| compound | symmetry | functional | magnetization M [μB/atom] |
|---|---|---|---|
| Co3Ni | P6_3/mmc | r²SCAN | 1.5 |
| BaIn6Sn | P4/mmm | r²SCAN | 0.0 |